First-principles data

(101̄0) Hf₆Si₂P surface (space group P6̄2m, #189), 18.6 Å film
functional: r2SCAN meta-GGA
density of states within about 0.2 eV of the Fermi level: 0.501 states/eV per atom

(010) In₂Pt₂Sr surface (space group C2/m, #12), 8.8 Å film
functional: r2SCAN+SOC
density of states within about 0.2 eV of the Fermi level: 0.510 states/eV per atom

(100) CoIr₂ surface (space group C2/m, #12), 9.3 Å film
functional: r2SCAN meta-GGA
density of states within about 0.2 eV of the Fermi level: 0.998 states/eV per atom
spin polarisation near the Fermi level: -16.48 %
largest spin moment on one atom: 2.151 μB

(0001) Mo₂Ti₃ surface (space group R3̄m, #166), 13.7 Å film
functional: r2SCAN meta-GGA
density of states within about 0.2 eV of the Fermi level: 1.172 states/eV per atom

(010) Pd₂ZrSi₂ surface (space group Cmc2₁, #36), 22.4 Å film
functional: GGA-PBEsol
density of states within about 0.2 eV of the Fermi level: 0.457 states/eV per atom

(001) Sn₂Au surface (space group C2/c, #15), 4.3 Å film
functional: r2SCAN+SOC
density of states within about 0.2 eV of the Fermi level: 0.419 states/eV per atom

(110) Al₃Co₂Ru surface (space group P4/mmm, #123), 8.2 Å film
functional: HSE06 hybrid DFT
remark: doubtful: the cells may be in different spin or electronic states, so their differences needn't come from the stated change
density of states within about 0.2 eV of the Fermi level: 0.347 states/eV per atom

Zn₃PtCa, (110)-oriented film, about 10 Å thick ({112} on the underlying tetragonal axes), with La for the outermost Ca
functional: HSE06 hybrid DFT
density of states within about 0.2 eV of the Fermi level: 0.401 states/eV per atom